DFT results

monoclinic GeAs (C2/m), at 300 K; r²SCAN+rVV10; median phonon MFP for thermal transport: 93 nm; median speed of heat-carrying phonons: 2.1 km/s; median lifetime of heat-carrying phonons: 41 ps
cubic Cr<sub>3</sub>B<sub>7</sub>O<sub>13</sub>Br (F-43c); r²SCAN+U; highest phonon frequency ω<sub>max</sub>: 1276 cm⁻¹; average phonon frequency: 612 cm⁻¹; first-moment Debye temperature: 1174 K; widest phononic band gap: 9 cm⁻¹; zero-point energy correction: 113.8 meV per atom; specific isochoric heat capacity c<sub>v</sub> at T = 298 K: 0.624 J/g·K
triclinic RuBiO<sub>5</sub> (P1); r²SCAN+rVV10 (remark: has imaginary modes); wavenumber of the most imaginary phonon mode: -21 cm⁻¹
cubic TaAg<sub>3</sub>Se<sub>4</sub> (P-43m); r²SCAN+rVV10 (remark: without LO-TO splitting); highest optical phonon frequency at Γ: 250 cm⁻¹